Simulation summary

a-InGaZnO4 model prepared by cooling at 3 K/ps, O atom (bonded to 3 In; to 3 In and 1 Zn without the defect; 3.77 Å from the defect) at an O vacancy (charge +2; the missing O was bonded to 1 In, 1 Ga and 2 Zn; nearest metals Zn at 2.2 Å, In at 2.5 Å, Ga at 2.7 Å, Zn at 3.0 Å and In at 3.5 Å) by LAK on r2SCAN geometries (remark: such values missed their lab check; a learned potential made the glass; includes a lasting rearrangement of the glass) → quadrupole coupling C_Q of ¹⁷O 4.95 MHz